Simulation summary

Compound  Symmetry  Functional  DOS near EF (about ±0.2 eV) [states/eV per atom]  ⟨vF⟩ [10⁵ m/s]
cubic CuNiLa2  Fm-3m  OFR2  0.920  3.630